We ran RPA, on RPBE's structures on the (0001) surface of InHf3N2 (P63/mmc) (sites: 1) and found that its adsorption energy of H in the RPA is -1.21 eV.
We ran r²SCAN on a (001)-oriented CrMnPt₆ surface (P4/mmm, no. 123) and found that its surface energy is 2.09 J/m².
When the iron interstitial in Bi₂O₂(SO₄) (C2/c, no. 15) is calculated with the study of a defect (r2SCAN, against HSE06's band edges), the defect's formation energy in mid-gap, under the growth that favours it is 2.73 eV and the interstitial's formation energy in mid-gap, from its element is 1.54 eV.
When HgBe₂Se₃ (Fdd2, no. 43) (treated as non-magnetic) is calculated with r²SCAN, the energy of formation is -0.66 eV per atom.
When TmTi₂Pd₉ (P4/mmm, no. 123) is calculated with r²SCAN, the bulk modulus is 178 GPa.
We ran DD-r2SCANH with spin-orbit coupling on LuCuS₂ (P3m1, no. 156) and found that its theoretical band gap is 2.64 eV.
When KLiSe₂O₇ (P-1, no. 2) is calculated with r²SCAN, the electronic permittivity by r2SCAN is 2.62.
We ran GGA-PBEsol on the (001) surface of TaNb2O6 (P42/mnm) and found that its surface energy is 1.26 J/m².
We ran r²SCAN on HfCrSi (Pnma, no. 62) (treated as non-magnetic) and found that its bulk modulus is 188 GPa.
When the (110) surface of CdIn2GeAs4 (I-4) is calculated with r²SCAN, the surface energy is 0.59 J/m².
When a (010)-oriented Ba₇PdW₈O₃₂ surface (P1, no. 1) is calculated with r²SCAN, the surface energy is 0.41 J/m².
We ran r²SCAN on K₂₄Ag₇MgF₄₈ (P-1, no. 2) and found that its shear modulus is 14 GPa and its Young's modulus is 37 GPa.
When Ca₂Pd₃Cu (R-3m, no. 166) is calculated with r²SCAN, the density is 7.04 g/cm³, the energy above competing phases is -29 meV/atom, the cohesive energy is 4.02 eV/atom and the states at Fermi level is 0.36 per eV per atom.
When Ir₃Zn (P6₃/mmc, no. 194) is calculated with r²SCAN, the net moment is 0.00 μB per atom.
Experiment gives InP (F-43m) a cohesive energy of 155 kcal/mol (four-coordinate structure). Experiment gives InP (zincblende, F-43m) a density of 4.78 g/cm³. When zinc-blende InP (treated as non-magnetic) is calculated with r²SCAN, the density is 4.70 g/cm³ and the cohesive energy is 3.27 eV/atom.
When a (012)-oriented ZrTi₇O₁₆ surface (P1, no. 1) is calculated with r²SCAN, the surface energy is 1.03 J/m².
When Ca₁₆HfGe₁₅O₄₈ (P-1, no. 2) is calculated with r2SCANh, the volume is 10.4 Å³ per atom.
When CsNaS (P4/nmm) is calculated with r²SCAN, the net moment is 0.00 μB per atom.
When a (110)-oriented Ti₂Cu₃ surface (P4/nmm, no. 129) is calculated with r²SCAN, the surface energy is 1.88 J/m².
We ran r²SCAN on Hf2CN (R-3m) and found that its energy of formation is -1.53 eV per atom.
We ran r2SCAN+D4 on La₄N₃ (R-3m, no. 166) (remark: the magnetic order is undecided) and found that its largest atomic moment is 0.03 μB, its magnetisation is 0.03 T and its size of the spin polarisation at Fermi level is 25 %.
When a (2-1-12)-oriented Nb₂PdTe₆ surface (P-31m, no. 162) is calculated with r2SCAN+rVV10 (remark: perhaps lowered by a distortion), the surface energy is 0.26 J/m².
We ran HSE06, as a correction to r2SCAN+rVV10 on a (111)-oriented RbAlO₂ surface (Fd-3m, no. 227) (remark: from the mean of two faces 0.8 eV apart; about 0.7 eV less on a face of like energy; the crystal distorts in a learned potential) and found that its ionisation energy by HSE06 is 5.51 eV and its electron affinity by HSE06 at the most stable face is 0.30 eV.
We ran an optimally tuned hybrid (PBE-based) on Ag₂Ga₂TeS₃ (C2, no. 5) and found that its tuned share of exact exchange at short range is 31.0 % and its spread of the Wannier function that it's tuned on is 3.07 Å².
When Cd₂TeS (P-4m2, no. 115) is calculated with r2SCAN+rVV10, the bulk modulus is 51 GPa.
When LaNiSb (P6₃/mmc, no. 194) is calculated with r²SCAN, the volume is 23.8 Å³ per atom.
We ran r2SCAN+rVV10 on a (10-13)-oriented SnSb₄Se₇ surface (P-3m1, no. 164) (remark: perhaps lowered by a distortion) and found that its surface energy is 0.30 J/m².
We ran r²SCAN on a (10-11)-oriented Hf₄N₃ surface (R3m, no. 160) (remark: on the first side of (10−11), next to Hf) and found that its energy of H2O's fragments side by side in r2SCAN is -4.09 eV.
We ran r²SCAN on Ni₄Cu₅ (I4/mmm, no. 139) and found that its bulk modulus is 184 GPa.
When SrPd3In2 (P6/mmm) is calculated with r²SCAN, the density is 8.33 g/cm³, the energy above competing phases is 20 meV/atom, the cohesive energy is 3.85 eV/atom and the states at Fermi level is 0.22 per eV per atom.
We ran the study of a defect (r2SCAN, against HSE06's band edges) on the hydrogen interstitial in CdZnSi₂P₄ (I-4, no. 82) and found that its defect's formation energy in mid-gap, under the growth that favours it is 1.52 eV.
We ran r²SCAN on a (201)-oriented La₃AuO surface (Pnma, no. 62) and found that its work function is 2.70 eV.